Simulation summary

| Compound | Symmetry | System | Theory | Remark | Result |
|---|---|---|---|---|---|
| TaSn$_4$Se$_{10}$ | P-3m1 | neutral Se-site vacancy (V$_{Se}$) (site 5 of 5), 45-atom cell, from the pure elements | r²SCAN+D3(BJ) | doubtful: the cells may differ in a second way, such as a distortion that only some of them made, so their differences needn't come from the stated change | E$_f$ 1.48 eV |
| L10 VIr | P4/mmm | Ga atom occupying an Ir lattice site (Ga$_{Ir}$), 6.25% Ga | DFT-PBEsol | - | electronic DOS in a window of about ±0.4 eV centered on the Fermi energy 0.966 states/eV per atom |
| Ta4TiTl3 | Cmmm | - | DFT-PBEsol | - | electronic DOS in a window of about ±0.4 eV centered on the Fermi energy 0.732 states/eV per atom |
| ZrPd$_{14}$Au | P4/mmm | neutral Pd-site vacancy (V$_{Pd}$) (site 1 of 5), 32-atom cell, from the pure elements | DFT-PBEsol | - | E$_f$ 1.87 eV |
| CaAg$_2$Ga (100) surface | Pnma | 11.6 Å film | MS-B86bl | doubtful: it includes the strain energy of another functional's geometry | surface energy per unit area 0.86 J m-2 |
| Ta$_2$MoS$_5$Se | - | neutral Ta-site vacancy (V$_{Ta}$) in a sheet, 36-atom cell, from the pure elements | DFT-HSE06 | doubtful: it includes the strain energy of another functional's geometry | E$_f$ 6.34 eV |
| ZrTaSi | - | (001)-oriented film, about 7 Å thick (on the ordered crystal's own axes) | DFT (LDA) | - | electronic DOS in a window of about ±0.2 eV centered on the Fermi energy 0.677 states/eV per atom |
| Ni2SiO4 | Fd-3m | C substituting for Ni, 1 in 16 | BEEF-vdW | - | net μ$_{spin}$ per cell 30 μB; highest spin magnetic moment among all atomic sites 1.598 μB |
| MgZrRhIn | F-43m | - | DFT-r2SCAN | - | calculated minimum direct band gap 1.354 eV |
| GdCuOSe | P4/nmm | As atom occupying a Se lattice site (As$_{Se}$), 1 in 8 | DFT-PBEsol | - | lattice parameter along the a axis 3.874 Å; length of lattice vector c 8.600 Å; mean dopant-site bond length (CN = 4) 2.403 Å; volumetric strain based on volume per atom 0.235 % |
| Li2IrSi3 | P63/mmc | neutral Si-on-Li antisite, 36-atom cell | DFT-HSE06 | - | electronic DOS in a window of about ±0.4 eV centered on the Fermi energy 0.153 states/eV per atom |
| NaSO2 | P2/c | (001) surface, 5.8 Å film | DFT-PBEsol | - | CBM depth below vacuum 1.64 eV |